Calculated properties

| Formula | Space group | Case | Functional | Defect formation energy at mid-gap [eV] |
|---|---|---|---|---|
| defect chalcopyrite Al2ZnSe4 | - | Ni at the Zn position, under the most favorable growth conditions for the defect | r2SCAN with HSE06 band edges | 0.25 |
| monoclinic SnBa3P3 | P21/c | Se at the P position, 4e site at (0.26, 0.7, 0.87), most favorable growth conditions for the defect | r2SCAN+rVV10 with HSE06 band edges | 1.15 |